compound	space group	method	result	experiment
Rb2AgSbCl6	R-3	r2SCAN+rVV10	density 3.53 g/cm³; energy above competing phases 9 meV/atom; cohesive energy 3.08 eV/atom	-
TiAs2	Pnnm	DFT (r2SCAN)	density 6.36 g/cm³; energy above competing phases 11 meV/atom; cohesive energy 4.17 eV/atom; states at Fermi level 0.18 per eV per atom	-
trigonal Zr2SnH3	P-3m1	DFT (r2SCAN)	density 6.54 g/cm³; energy above competing phases 84 meV/atom; cohesive energy 4.11 eV/atom; states at Fermi level 0.29 per eV per atom	-
CsCl-type YbPd	-	r2SCAN+rVV10	density 11.38 g/cm³; states at Fermi level 2.39 per eV per atom	-
tetragonal HgZnO2	P4_2/mmc	r2SCAN+rVV10	density 7.72 g/cm³; cohesive energy 2.94 eV/atom	-
rhombohedral Ba2CaB6O12	R-3	r2SCAN+rVV10	density 3.72 g/cm³; energy above competing phases 8 meV/atom; cohesive energy 6.70 eV/atom	-
orthorhombic LaIrAl	Pnma	DFT (r2SCAN)	density 9.44 g/cm³; energy above competing phases -13 meV/atom; cohesive energy 5.77 eV/atom; states at Fermi level 0.57 per eV per atom	-
hexagonal BaZrGe3O9	P-6c2	DFT (r2SCAN)	density 4.47 g/cm³; energy above competing phases 12 meV/atom; cohesive energy 5.69 eV/atom	-
ThCl	R-3m	optB86b-vdW	density 7.30 g/cm³; states at Fermi level 0.54 per eV per atom	-
SrSn2As2	R-3m	r2SCAN+rVV10	density 5.73 g/cm³; energy above competing phases -30 meV/atom; cohesive energy 3.65 eV/atom; states at Fermi level 0.02 per eV per atom	-
rhombohedral Pb2CdTeO6	R-3	r2SCAN+rVV10	density 8.95 g/cm³; energy above competing phases 8 meV/atom; cohesive energy 4.05 eV/atom	Pb2CdTeO6 (monoclinic): density 8.932 g/cm³ (calculated from X-ray cell)
rock-salt magnesium sulfide	-	r2SCAN+rVV10	density 2.68 g/cm³; energy above competing phases -846 meV/atom; cohesive energy 4.15 eV/atom	density 2.68 g/cm³ (cubic, 298 K), cohesive energy 185 kcal/mol, or 4.01 eV per atom (298 K)
rhombohedral Mg2HfB4	R-3m	DFT (r2SCAN)	density 5.56 g/cm³; cohesive energy 5.44 eV/atom; states at Fermi level 0.137 per eV per atom	-
LiSb2Te4	R3m	DFT (r2SCAN)	density 6.05 g/cm³; energy above competing phases 134 meV/atom; cohesive energy 2.46 eV/atom; states at Fermi level 0.66 per eV per atom	-
rock-salt BaS	Fm-3m	DFT (r2SCAN)	density 4.24 g/cm³; energy above competing phases -330 meV/atom; cohesive energy 4.92 eV/atom	density 4.25 g/cm³ (cubic, 298 K), cohesive energy 918 kJ/mol (heats of formation)
monoclinic WO3 (tungsten trioxide)	P2_1/c	DFT (r2SCAN)	density 7.25 g/cm³; cohesive energy 6.44 eV/atom	WO3 (triclinic, P-1): density 7.16 g/cm³, cohesive energy 6.3084 eV per atom (0 K)
cubic CuI (copper(I) iodide)	P-43m	r2SCAN+rVV10	density 6.11 g/cm³; cohesive energy 2.95 eV/atom	CuI (F-43m): cohesive energy 125 kcal/mol (thermochemical cycle); CuI (marshite, F-43m): density 5.67 g/cm³
orthorhombic Te2SO7	Pmn2_1	r2SCAN+D4	density 4.61 g/cm³; energy above competing phases -47 meV/atom	density 4.61 g/cm³ (calculated from X-ray cell)
Gd5P7	C2/m	DFT (r2SCAN)	density 6.24 g/cm³; energy above competing phases 111 meV/atom; cohesive energy 5.04 eV/atom; states at Fermi level 0.24 per eV per atom	-
Ca4Y2Se7	P-1	DFT (r2SCAN)	density 4.14 g/cm³; energy above competing phases 12 meV/atom; cohesive energy 4.90 eV/atom	-
orthorhombic Pb4Sn2Ta2O13	Imm2	r2SCAN+rVV10	density 9.14 g/cm³; energy above competing phases -19 meV/atom; cohesive energy 5.65 eV/atom	-
TlBaOBr	Pmmn	rev-vdW-DF2	density 6.40 g/cm³; energy above competing phases 165 meV/atom	-
tetragonal Sr3O(CO4)	I4/mcm	DFT (r2SCAN)	density 5.06 g/cm³; energy above competing phases 71 meV/atom; cohesive energy 5.64 eV/atom	-
hexagonal YF3 (yttrium fluoride)	P6_3/mmc	DFT (r2SCAN)	density 5.25 g/cm³; energy above competing phases 67 meV/atom; cohesive energy 6.11 eV/atom	YF3 (Pnma): density 5.069 g/cm³, cohesive energy 6.14 eV per atom (heats of formation)
fluorite-type strontium bromide	-	r2SCAN+rVV10	density 4.14 g/cm³; energy above competing phases 19 meV/atom; cohesive energy 4.04 eV/atom	SrBr2 (P4/n): density 4.22 g/cm³ (288 to 298 K), cohesive energy 264.7 kcal/mol
B2 YRh	Pm-3m	r2SCAN+rVV10	density 8.09 g/cm³; energy above competing phases -87 meV/atom; cohesive energy 5.95 eV/atom; states at Fermi level 0.43 per eV per atom	-
BeSi2O5	Ccc2	DFT (r2SCAN)	density 2.61 g/cm³; energy above competing phases 29 meV/atom; cohesive energy 6.41 eV/atom	-
orthorhombic Th2Ru2SnC	Immm	DFT (r2SCAN)	density 10.41 g/cm³; energy above competing phases 112 meV/atom; cohesive energy 6.31 eV/atom; states at Fermi level 0.66 per eV per atom	-
SrNi2Ge2	I4/mmm	DFT (r2SCAN)	density 6.52 g/cm³; energy above competing phases -22 meV/atom; cohesive energy 4.29 eV/atom; states at Fermi level 0.59 per eV per atom	-
rhombohedral KYTh3As5	R3m	DFT (r2SCAN)	density 6.93 g/cm³; energy above competing phases 4 meV/atom; cohesive energy 5.19 eV/atom; states at Fermi level 0.20 per eV per atom	-
monoclinic PaIr3B2	C2/m	DFT (r2SCAN)	density 16.34 g/cm³; energy above competing phases 324 meV/atom; cohesive energy 7.04 eV/atom; states at Fermi level 0.30 per eV per atom	-
cubic YNb3O3	Pm-3m	DFT (r2SCAN)	density 7.64 g/cm³; energy above competing phases 506 meV/atom; cohesive energy 6.40 eV/atom; states at Fermi level 0.74 per eV per atom	-